First-principles data

formula & case & method & remark & result \\
\hline
a-InGaZnO4 (low density, 5.24 g/cc) & O atom (neighbours Ga at 2.00 Å (which has 5 O), Ga at 2.02 Å (4 O), In at 2.25 Å (4 O), In at 2.27 Å (3 O); 3.01 Å from the defect) at an O vacancy holding one H (charge 0; as H on metal; the missing O was bonded to 2 In and 2 Zn; nearest metals In at 1.8 Å, In at 2.2 Å, Zn at 2.3 Å, Zn at 2.5 Å and Ga at 4.0 Å) & LAK on r2SCAN geometries & not checked against measurements; a learned potential made the glass; this form is never the stable one in HSE06 & isotropic ¹⁷O hyperfine constant a_iso -140 MHz; smallest-magnitude principal value of the ¹⁷O hyperfine tensor -124 MHz; intermediate-magnitude principal component of the oxygen-17 hyperfine interaction -124 MHz; principal value of A(¹⁷O) with the largest magnitude -172 MHz \\
α-cristobalite SiO2(101) with 4.9 single silanols per nm² & reaction O-AlMe(OiPr)* + O → O-Al(OiPr)(CH2)* + OH (hydrogen abstraction by a radical; following O-H* + AlMe2(OiPr) → O-AlMe(OiPr)* + CH4; the grafted Al is bonded to one O and one OH of the surface), 1.63 nm² cell & HSE06-D3(BJ)//r2SCAN+rVV10 & not checked against measurements & pre-reaction adsorption energy, negative when bound -0.04 eV; reaction energy ΔE, separated reactants → separated products -0.07 eV; energy of the adsorbed products relative to the separated reactants, before desorption -0.25 eV; desorption energy of the gaseous product 0.18 eV \\